Computed values

monoclinic hafnium(IV) oxide, (Nb_{Hf}–Y_{Hf}) defect complex, charge +1, spin 1/2, about C1 symmetry, nucleus: Hf with 7 O at 2.03 to 2.29 Å, 2.14 Å from the atom with the most spin by PBEsol on HSE06 geometries (remark: the isotropic part lacks core polarization) => isotropic component of the ¹⁷⁷Hf hyperfine tensor -12.3 MHz, ¹⁷⁷Hf dipolar HFC A_dip (A∥ = A_iso + 2A_dip) -0.41 MHz